DFT results

We ran DFT (PBE) on Hf2TaC3(001) surface (I4/mmm) (13.7 Å thin film) and found that its work function is 3.3 eV.

We ran r2SCAN+D3(BJ) on a neutral H interstitial in MoTe2 (P21/m) (24-atom cell) and found that its largest shift of a host atom is 0.116 Å.

We ran r2SCAN meta-GGA on CaN2 (I4/mmm) and found that its density of states within about 0.4 eV of the Fermi level is 0.455 states/eV per atom.

We ran MACE-MPA-0 (machine-learned potential) on MoSiC2 (R3m) and found that its lowest optical phonon at the zone centre (negative if imaginary) is 141.2 cm⁻¹.